First-principles data

amorphous InGaZnO4 (cooled at 270 K/ps), Ga atom (neighbours O at 1.85, 1.87 and 1.92 Å; H at 1.57 Å; nearest metal Zn at 3.04 Å; 1.57 Å from the defect) at an O vacancy holding two H (charge +2; as one H on metal and a hydroxyl; the missing O was bonded to 2 In and 1 Ga; nearest metals Ga at 1.8 Å, In at 2.4 Å, Zn at 2.9 Å, In at 3.0 Å and In at 3.7 Å) | LAK on r2SCAN geometries (remark: such values missed their lab check; a learned potential made the glass) | ⁷¹Ga quadrupolar coupling constant C_Q -27.5 MHz | η (EFG) 0.55